{"formula": "Mg2Pb5S5Se2", "sg": "Cm", "case": "-1% uniaxial strain along [010]", "xc": "DFT-PBEsol", "volume [Å³ per atom]": 23.9}
{"formula": "La2Mo2C3", "sg": "C2/m", "case": "biaxially strained by -1.5% in the (100) plane", "xc": "DFT (r2SCAN)", "volume [Å³ per atom]": 16.3}
{"formula": "In2Ni3As", "sg": "R-3m", "xc": "vdW-DF2", "density of states within about 0.2 eV of the Fermi level [states/eV per atom]": 0.781}
{"formula": "Ga2TaSbO8", "sg": "Cmmm", "case": "pressure: 6 GPa", "xc": "PET-OMat-S (machine-learned potential)", "bulk modulus [GPa]": 213}
{"formula": "Li2RaGeSe4", "sg": "I-42m", "case": "[100] axis strained by -2.4%, remaining dimensions unchanged", "xc": "hybrid DFT (HSE06)", "mean electron effective mass [electron masses]": 0.39}
{"formula": "Fe7Ni", "sg": "Pmmm", "case": "biaxially strained by -0.75% in the (001) plane", "xc": "optPBE-vdW", "calculated band gap [eV]": 0.00}
{"formula": "Tm2PdPtBi2", "sg": "P-4m2", "xc": "hybrid DFT (HSE06)", "net magnetic moment [μB per atom]": 0.67}
{"formula": "GdRhGa", "sg": "Cmcm", "xc": "DFT (r2SCAN)", "calculated band gap [eV]": 0.00}